Simulation summary

- KTaOBr4 in C2: r2SCAN+rVV10 hole effective mass along the b axis 0.89 m₀, hole effective mass at 9° from the normal to the ab plane 3.5 m₀, effective hole mass along a direction 9° from the a axis 7.5 m₀
- C3H4Cl2CuN2S in P21/c: r2SCAN+rVV10 compression modulus 21 GPa
- AlMo4Te4Se4 in F-43m: r²SCAN electron density-of-states effective mass 5.3 m₀, effective density of states in the conduction band at room temperature 3.1e+20 cm^-3, separation between the lowest conduction band and the next one of the same spin 0.84 eV, energy distance to the bottom of the conduction band of opposite spin 0.82 eV, hole effective mass 5.6 m₀, m*_DOS,h 6.0 m₀
- ScAgSi in Pnma: r²SCAN imaginary dielectric function ε_2 (interband only) at 3 eV 14, imaginary dielectric function ε_2 (interband only) at 5 eV 8.1
- CdFeNpO6 in P42nm: r2SCAN+U ΔH_f -2.1 eV atom⁻¹
- LaSc4Ag5 in P4/mmm: r²SCAN La 5d projected DOS at the Fermi level (states/eV per La atom) 1.32, La 4f projected DOS at the Fermi level (states/eV per La atom) 0.13, Sc 3d projected DOS at the Fermi level (states/eV per Sc atom) 0.87, Ag 4d projected DOS at the Fermi level (states/eV per Ag atom) 0.062
- Na3ScI4Br2 in C2: r2SCAN+rVV10 electric field gradient V_zz at Sc -0.89 ×10²¹ V/m², EFG asymmetry parameter η at the Sc site 0.31, Sc NQCC (absolute value) 4.71 MHz, highest nuclear quadrupole resonance frequency of scandium 1.00 MHz, electric field gradient V_zz at Br 9.62 ×10²¹ V/m², EFG asymmetry parameter η at the Br site 0.60
- Pd4CuAu in P4/mmm: r²SCAN 450 nm reflectance 57 %, 550 nm reflectance 64 %, 633 nm reflectance 67 %, 650 nm reflectance 68 %
- Cs2KCu2Cl6 in C2/m: r2SCAN+U+rVV10 theoretical insulating-spin bandgap 4.53 eV
- KGaPu2Cl8 in P2/m: r2SCAN+rVV10 energy above the hull (EAH) 80 meV atom⁻¹, cohesive energy (E_coh) 3.98 eV atom⁻¹, mass per unit volume 4.54 g cm⁻³
- DyHg3 in P63/mmc: r²SCAN ε_1 at 633 nm -14, imaginary permittivity ε″ at 633 nm 14
- LaY2Ag4Sn4 in Immm: r²SCAN elastic modulus c44 37.1 GPa, elastic modulus c55 37.1 GPa, elastic modulus c66 53.3 GPa